First-principles data

With rev-vdW-DF2, we obtain for the surface reaction MoO<sub>2</sub>Cl<sub>2</sub>* + H* → MoO<sub>2</sub>Cl* + HCl* on the Si-terminated Mo<sub>3</sub>Si(110) surface (remark: this method puts whole depositions too far uphill) an energy change of the surface reaction, each species adsorbed on its own of 0.74 eV. With HSE06 band edges on the r2SCAN+rVV10 line-up, we obtain for a shorted capacitor of polar (Pca21) Hf0.5Zr0.5O2 (001) between Mo(110) electrodes (8 cation planes thick, ordered alloy, bcc Mo strained to fit the film, abrupt single-domain model, polarization counted from cubic fluorite, with 1/2 O removed and 1/2 F added for each outermost cation at its top interface, polarized away from the top interface) (remark: this method missed its lab check) an E<sub>C</sub> − E<sub>F</sub> at the interface that the polarisation points away from of 1.98 eV, an electron injection barrier at the electrode to which the polarization points of 1.85 eV, a p-type Schottky barrier with polarisation pointing away from the interface of 3.79 eV and a depth of the valence-band maximum below the electrode Fermi level (P toward the interface) of 3.92 eV. Calculations on interstitial Fe in α-Ga2O3 in R-3c with DD-RSH-CAM (remark: a lower state may be missing; less sure for a partly filled d or f shell; the host's gap may be too wide; this method missed its lab check) yield a (3+/2+) CTL above the VBM of 3.36 eV and a (3+/2+) CTL below the CBM of 2.55 eV. Calculations on an N atom (in C6H18N3Sn; bonded to 2 C and Sn) of reacted Sn(NMe2)4 (split into C6H18N3Sn (on Si) and C2H6N (on Si)) on bare (100)-oriented silicon surface with asymmetric dimers in a primitive (2×2) pattern (coverage 0.85 per nm²) with r2SCAN+rVV10 (remark: other products may be lower) yield a smallest bonded N–C distance of 1.44 Å, a maximum N–C bond length of 1.45 Å, a N–Sn bond length of 2.07 Å and a vertical position with respect to the top non-H surface atom prior to adsorption of 4.1 Å. Calculations on a C atom (in CO; bonded to O, and to 3 Mo of the surface) of reacted tricarbonyl(2,3-dimethylbutadiene)ruthenium (split into C8H10O2Ru (on Mo and O) and CO (on Mo)) on p(2×1)-O/Mo(110) (0.5 ML, threefold hollow) (coverage 0.89 per nm²) with RPBE ΔSCF on r2SCAN+rVV10 geometries (remark: not checked against measurements; other products may be lower) yield a C 1s core-level shift (CLS), vacuum-referenced by adding the adsorbate-free surface's work function, from the C with bonded neighbors O and Ru in gaseous Ru(dmbd)(CO)<sub>3</sub> of -2.59 eV. With ωB97X-D3(BJ), we obtain for gaseous Hf(OMe)4(NCMe)⁻ (doublet, anion of: (acetonitrile)tetramethoxohafnium) an energy of zero-point vibrations of 5.710 eV. Calculations on the P<sub>Si</sub>–O<sub>N</sub> pair in β-Si<sub>3</sub>N<sub>4</sub> in P6<sub>3</sub>/m, hexagonal (in its lowest form at each charge) with DD-r2SCAN (remark: not checked against measurements) yield a (0/2-) CTL above the VBM of 5.16 eV, a pressure coefficient of the (0/-2) charge transition level with respect to the valence band edge of 16 meV/GPa and a shift per unit pressure of the (0/-2) trap depth measured from the conduction band edge, E<sub>C</sub> − E<sub>T</sub> of -2 meV/GPa. Calculations on an As<sub>N</sub> center in wurtzite AlN in P6<sub>3</sub>mc, hexagonal (charge +2, 2 unpaired electrons, no free-carrier scattering, averaged over directions) with r2SCAN + T-matrix and Boltzmann transport (remark: this method missed its lab check on dopants that give free carriers; the defect's scattering is probably a little low; leaves out scattering by the defect's spin or reorientation; rough, as it's largely extrapolated to long waves; rough, as its electronic state depends on the k-points) yield a κ<sub>L</sub> at 300 K with 1 × 10²¹ defects/cm³ of 22.2 W/(m K).